Computed values

According to r²SCAN, CuPb2 (Fm-3m) (remark: doubtful) has a mean density of states in a window of roughly ±0.4 eV centred on EF of 0.577 states/eV per atom.